Computed values

Crystal & Method & Remark & Result \\
\hline
Hf2Ni on α-Ga2O3(0001) & r2SCAN with HSE06 band edges & this method failed its lab check & Schottky barrier to the conduction band -0.22 eV; Schottky barrier to the valence band 4.84 eV \\
hexagonal Nb₃S₄ (112̄0)/hexagonal MnTe (101̄0) interface & r2SCAN+rVV10 with HSE06 band edges & this method failed a lab check: a barrier's change between two metals on one substrate & Schottky barrier to the conduction band 0.67 eV; Schottky barrier to the valence band 0.39 eV \\
HfH2 on Si(111) & r2SCAN with HSE06 band edges & this method failed its lab check & Schottky barrier to the conduction band 0.25 eV; Schottky barrier to the valence band 0.86 eV \\
orthorhombic Co₂Si (001)/orthorhombic Te₂SO₇ (110) interface & r2SCAN+rVV10 with HSE06 band edges & this method failed a lab check: a barrier's change between two metals on one substrate & Schottky barrier to the conduction band 2.43 eV; Schottky barrier to the valence band 2.40 eV \\
Ta₂Ni contact on GaN (0001̄) & r2SCAN with HSE06 band edges & this method failed its lab check & Schottky barrier to the conduction band 1.03 eV; Schottky barrier to the valence band 2.12 eV \\
I41/amd YSi2(001) on R-3m B6O(0001) & r2SCAN+rVV10 with HSE06 band edges & this method failed a lab check: a barrier's change between two metals on one substrate & Schottky barrier to the conduction band 0.16 eV; Schottky barrier to the valence band 2.64 eV \\
TiCr₂ contact on InP (001) & r2SCAN with HSE06 band edges & this method failed its lab check & Schottky barrier to the conduction band 0.32 eV; Schottky barrier to the valence band 1.01 eV \\
cubic Al (110)/orthorhombic BaB₂Se₆ (001) interface & r2SCAN+rVV10 with HSE06 band edges & this method failed a lab check: a barrier's change between two metals on one substrate & Schottky barrier to the conduction band 1.09 eV; Schottky barrier to the valence band 1.50 eV \\
ErSb contact on AlAs (001) & r2SCAN with HSE06 band edges & this method failed a lab check: a barrier's change between two contacts on one III–V crystal; this method failed a lab check: a barrier's change between two nitrides or other such compounds on Si or Ge; 4f levels left out & Schottky barrier to the conduction band 0.48 eV; Schottky barrier to the valence band 1.51 eV \\
InAs–a-B₀.₈Mg₀.₂O₁.₄ interface & r2SCAN with hybrid band edges & a learned potential made the glass; this method failed its lab check & CBO (B₀.₈Mg₀.₂O₁.₄ relative to InAs) 4.958 eV; VBO (hole barrier) 3.749 eV \\
Im-3m V(111) on Pnma GeS(100) & r2SCAN+rVV10 with HSE06 band edges & this method failed a lab check: a barrier's change between two metals on one substrate & Schottky barrier to the conduction band 0.79 eV; Schottky barrier to the valence band 0.90 eV \\
trigonal PtSe₂ (0001)/6H SiC (101̄0) interface & r2SCAN+rVV10 with HSE06 band edges & this method failed a lab check: a barrier's change between two metals on one substrate & Schottky barrier to the conduction band 1.34 eV; Schottky barrier to the valence band 1.57 eV \\